Computed values

1. Zr₈Au (space group I4/mmm, #139), (001) face, 8.4 Å thick film: DFT (PBEsol) density of states within about 0.2 eV of the Fermi level 1.100 states/eV per atom
2. Y₄RuPt₃ (space group P4/mmm, #123), (110) face, 12.1 Å thick film: DFT (PBEsol) density of states within about 0.2 eV of the Fermi level 0.598 states/eV per atom
3. Ti₂PSe₂ (space group R-3m, #166), 2D sheet, 1 layer thick: r2SCAN+D3(BJ) density of states within about 0.2 eV of the Fermi level 0.385 states/eV per atom
4. WP2 (space group C2/m): optB88-vdW density of states within about 0.2 eV of the Fermi level 0.306 states/eV per atom
5. SrIrIn₂ (space group Cmcm, #63), (001) face, 4.0 Å thick film: HSE06 hybrid DFT density of states within about 0.2 eV of the Fermi level 0.548 states/eV per atom
6. Ni2AuSn4 (space group R-3m), (11-20) surface, 4.2 Å film: HSE06 hybrid DFT (remark: doubtful) density of states within about 0.2 eV of the Fermi level 0.346 states/eV per atom
7. Au₃Sn₂Sb, (110) thin film, thickness ≈ 13 Å, indices referred to the ordered cell, In substituted for the outermost Sn: MS-B86bl density of states within about 0.2 eV of the Fermi level 0.360 states/eV per atom
8. Ti₂TaNbN₄ (space group I4/mmm, #139), (100) face, 10.8 Å thick film: DFT (PBEsol) density of states within about 0.2 eV of the Fermi level 0.430 states/eV per atom
9. NbCr2Se6 (space group C2/m), sheet, 2 layers: r2SCAN meta-GGA density of states within about 0.2 eV of the Fermi level 0.356 states/eV per atom, spin polarisation near the Fermi level 49.86 %, largest spin moment on one atom 2.841 μB
10. HfTiNbN3 (space group P3m1), (11-20) surface, 6.2 Å film: HSEsol+SOC density of states within about 0.2 eV of the Fermi level 0.270 states/eV per atom
11. Ti₅In₂Bi (space group I4/mmm, #139), (100) face, 8.4 Å thick film: HISS density of states within about 0.2 eV of the Fermi level 0.523 states/eV per atom
12. HfZrTa₂Si₂ (space group I4mm, #107), (100) face, 7.6 Å thick film: DFT (PBEsol) density of states within about 0.2 eV of the Fermi level 1.012 states/eV per atom
13. SrHfPd₂ (space group P4/mmm, #123): optB88-vdW density of states within about 0.2 eV of the Fermi level 0.604 states/eV per atom, mean Fermi velocity 4.401 10⁵ m/s
14. VMnFeAl (space group F-43m), (110) surface, 6.0 Å film: r2SCAN meta-GGA (remark: doubtful) density of states within about 0.2 eV of the Fermi level 0.548 states/eV per atom, spin polarisation near the Fermi level -24.01 %, largest spin moment on one atom 3.564 μB
15. Ba2Cu2BiS5 (space group C2/m): optB88-vdW density of states within about 0.2 eV of the Fermi level 0.493 states/eV per atom
16. V₆Au (space group R-3, #148): DFT (PBEsol) density of states within about 0.2 eV of the Fermi level 0.961 states/eV per atom, shear modulus (Hill average) 63.52 GPa, Young's modulus (Hill average) 172.2 GPa, elastic constant C11 293.6 GPa, elastic constant C12 144.5 GPa, elastic constant C13 156.8 GPa